We ran r2SCAN meta-GGA on Zn substituting for Sn in α-Sn (Fd-3m) (1 in 32) (remark: doubtful) and found that its density of states within about 0.4 eV of the Fermi level is 0.254 states/eV per atom.

We ran GGA-PBEsol on Ga2 In1 Y5 (Fmmm, no. 69) and found that its density of states within about 0.4 eV of the Fermi level is 1.044 states/eV per atom.

When the (100) surface of GaAl2PSb2 (Imm2) (6.3 Å film) is calculated with MS1, the ionization energy is 5.3 eV.

We ran HSE12 on Bi1 Ca1 I1 O2(110) (Cmcm, no. 63) (15.7 Å film) and found that its electron affinity is 1.9 eV.

When Br(S) (site 1 of 3) in Ba1 Ca1 Ge1 S4 (P21/m, no. 11) (1 in 16) is calculated with TASK, the net spin moment of the cell is 1 μB and the largest spin moment on one atom is 0.328 μB.

We ran HSE06 hybrid DFT on the (100) surface of Rh4Ni5 (I4/mmm) (11.6 Å film) (remark: doubtful: it includes the strain energy of another functional's geometry) and found that its surface energy is 1.8 J/m2.

When Al3 Au4 (I4/mmm, no. 139) is calculated with r²SCAN+SOC, the calculated band gap is 0.0 eV.

We ran HSE06 hybrid DFT on the (010) surface of MgCdSSe (Pmc21) (21.5 Å film) and found that its ionization energy is 6.7 eV.

We ran rVV10 on S2 Sb1 (C2/m, no. 12) and found that its volume is 25 Å³/atom.

When Cu(Ni) in Ni6 Sc1 Si6 (P-31m, no. 162) (1 in 18) is calculated with r2SCAN meta-GGA, the lattice constant a is 4.907 Å, the lattice constant c is 7.549 Å, the mean distance from the doped site to its 10 nearest neighbours is 2.475 Å and the change in volume per atom is 0.525 %.

When Fe1 Ga2 Y8(110) (C2/m, no. 12) (14.3 Å film) is calculated with GGA-PBEsol, the density of states within about 0.2 eV of the Fermi level is 1.090 states/eV per atom.

When neutral V(Ge) (site 3 of 6) in ordered Sn0.25Ge0.75 (C2/m, no. 12) (32-atom cell, Sn-rich) is calculated with GGA-PBEsol (remark: doubtful: it relaxed to a cell whose proportions differ from the given one's by over 8%), the defect formation energy is 2.1 eV.

We ran rMS-RPBEl on Rh3 W1 (P63/mmc, no. 194) and found that its density of states within about 0.4 eV of the Fermi level is 0.688 states/eV per atom.

We ran HSE06 hybrid DFT on Mg substituting for Sn in Pd2Sn (Pnma) (1 in 8) and found that its density of states within about 0.4 eV of the Fermi level is 0.240 states/eV per atom.

We ran r²SCAN+rVV10 on As2 Co1 Hf1 Y1(11-20) (P63mc, no. 186) (8.0 Å film) (remark: doubtful: it includes the strain energy of another functional's geometry) and found that its surface energy is 1.9 J/m2.

We ran r2SCAN meta-GGA on a (110) film of TiTaMoIr (about 9 Å thick) and found that its work function is 4.6 eV.